Calculated properties

At the rev-vdW-DF2 level, CH3O adsorbed on the Ru(0001) surface precovered with 9.8 × 10^14 O atoms/cm² (in-plane cell area 1.02 nm²) shows a net Bader charge on the adsorbate of -0.37 e, a work function change on adsorption of -0.72 eV and a highest harmonic wavenumber of the adsorbate of 3034 cm-1.